Computed values

* amorphous SiO2 surface with OSiMe3 and OH coverages of 2.1 and 2.1 nm⁻², respectively, etch step (*O)3Si(OSi(CH3)3) + H2O(g) → (*O)3Si(OH) + Si(CH3)3(OH)(g) (H2O replacing OSi(CH3)3), scission of the 1.59 Å bond at the Si with starting Si-O bonds of 1.59, 1.61, 1.65 and 1.65 Å, in-plane cell area 1.45 nm²: transition-state theory on HSE06-D3(BJ)//r2SCAN+rVV10 with a CCSD(T) cluster correction (remark: r2SCAN+rVV10 missed its lab check on barriers; one patch of a glass that a learned potential made; one site of one small amorphous model) log₁₀[r(1 Torr, 25 °C)/s⁻¹] for reaction from the gas phase (r per free site) -16.0, log₁₀[r(1 Torr, 250 °C)/s⁻¹] for reaction from the gas phase (r per free site) -8.4, log₁₀[r(1 Torr, 600 °C)/s⁻¹] for reaction from the gas phase (r per free site) -4.1, log10 of the rate constant in s⁻¹ for passage from the adsorbed state through the TS at 25 °C -10.2, log10 of the rate constant in s⁻¹ for passage from the adsorbed state through the TS at 250 °C -0.9
* elementary step SiH2Cl2* → SiH2Cl* + Cl* on the Si-precovered (7.6 per nm²) Si-terminated IrSi(011) surface, axes b < a < c, simulation cell of 1.57 nm² in the surface plane: harmonic transition-state theory on rev-vdW-DF2 (remark: this method missed its lab check on clean surfaces' barriers) log10 k_fwd (s⁻¹) at 200 °C 7.1, log10 k_fwd (s⁻¹) at 300 °C 7.9, log10 k_fwd (s⁻¹) at 400 °C 8.5, log10 of the reaction probability per gas-surface collision at 300 °C -4.3
* one B atom on free-standing monolayer h-BN with a 21.8° tilt boundary of pentagons and heptagons, with B-B bonds, penetration transition state, optimized defect has two distinct faces, one denoted upper: HSE06-D3(BJ) on r2SCAN+rVV10 geometries (remark: bonds of the sheet break open; the top is no saddle, but the path's highest minimum; changing places with one of the sheet's atoms may be far easier) net magnetic moment 1 μ_B
* a-InGaO (In:Ga = 1:5), 108 O atoms, sample 8, generated by quenching, no defect introduced: r2SCAN (remark: not checked against measurements; a learned potential made the glass) standard deviation of per-atom O 1s binding-energy shifts in the initial-state approximation 0.34 eV, initial-state min(EB) − ⟨EB⟩ for O 1s -1.29 eV, most positive initial-state O 1s chemical shift from the average binding energy of these oxygen atoms 0.89 eV
* the reaction CH3NH* → CH3N* + H* on Al-terminated NiAl(100): harmonic transition-state theory on RPBE//rev-vdW-DF2 log10 k_fwd (s⁻¹) at 200 °C 2.5, log10 k_fwd (s⁻¹) at 300 °C 4.5, log10 k_fwd (s⁻¹) at 400 °C 5.8, log10 of the reverse rate constant in s⁻¹ at 300 °C, per site at unit coverages 5.8
* single Ru adatom on 1 ML pseudomorphic Ru/Pt(111): transition-state theory on r2SCAN+rVV10 with PBEsol's prefactor (remark: not checked against measurements; the slab's magnetism may be an artefact; the added element's arrangement is assumed; the prefactor is assumed, and may be tenfold off) adatom-surface atom exchange rate per path at 25 °C 4.2e-07 s⁻¹, adatom-surface atom exchange rate per path at 100 °C 0.0027 s⁻¹, adatom-surface atom exchange rate per path at 250 °C 57 s⁻¹, adatom-surface atom exchange rate per path at 400 °C 14000 s⁻¹
* Al vacancy near the interface of SiO2 on the polar faces of Al0.25Ga0.75N, interface 1 (SiO2 against metal-polar (0001) Al0.25Ga0.75N), 5.9 Å into Al0.25Ga0.75N, bonded to 4 N: TASK (remark: one site in one model; a metastable level in HSE06; the defect moves or rebonds away from this site; not converged with the cell's size; an unsure charge correction; the same calculation in HSE06 missed its lab check) Et − Ev (+3/+2), Al0.25Ga0.75N 0.59 eV
* bare AlN(10-10), ordered monolayer of the phosphonic acid C18H39O3P (R-PO(OH)2 → RPO3H* + H*, R = octadecyl, H* on a surface anion), 3.24 molecules per nm², 1 per cell: optB88-vdW on rev-vdW-DF2 geometries (remark: not checked against measurements; protons moved, so the layer isn't quite the equation's product) energy change per molecule on reaction of the gas with the uncoated surface (negative if energy is released) -8.65 eV